ordered Ta0.125Nb0.875P (Cmm2), O substitutional on P (site 3 of 5), 6.25% O by r2SCAN -> a-axis length 6.610 Å, lattice constant b 6.650 Å, cell parameter along the c axis 11.40 Å, mean dopant–neighbour distance over the 6 closest atoms 2.457 Å, atomic volume change ΔΩ/Ω_0 -1.689 %
chromium dinitride (P6_3/mmc), Nb substitutional on Cr, 1 in 18 by r2SCAN -> a-axis length 2.735 Å, cell parameter along the c axis 7.352 Å, mean dopant–neighbour distance over the 6 closest atoms 2.053 Å, atomic volume change ΔΩ/Ω_0 1.971 %
ordered Ba0.5Sr0.5AgP (P-3m1) by r2SCAN -> a-axis length 4.455 Å, cell parameter along the c axis 8.621 Å
LaNi3Cu (Imma) by r2SCAN -> a-axis length 4.743 Å, lattice constant b 8.211 Å, cell parameter along the c axis 8.252 Å
Cs2ThBr5I (I4mm) by HSE06 -> a-axis length 8.209 Å, cell parameter along the c axis 11.78 Å
YPd5Al (P4/mmm) by r2SCAN -> a-axis length 4.082 Å, cell parameter along the c axis 7.044 Å
L21 HfCo2Al, Zr substitutional on Hf, 1 in 8 by PBEsol -> a-axis length 5.968 Å, mean dopant–neighbour distance over the 8 closest atoms 2.592 Å, atomic volume change ΔΩ/Ω_0 0.217 %
D024 TiPt3 (P63/mmc), Mg substituting for Ti (site 2 of 2), 1 in 12 by r2SCAN -> a-axis length 5.552 Å, cell parameter along the c axis 9.032 Å, mean dopant–neighbour distance over the 12 closest atoms 2.808 Å, atomic volume change ΔΩ/Ω_0 -0.028 %